First-principles data

With PBE, we obtain for SrMgOS (R3m) (at 12 GPa) a volume strain ε_V of -12.41 %. Calculations on SnPbSSe (P21/m, monoclinic) with PBEsol yield a cell volume per atom of 25.9 Å3/atom.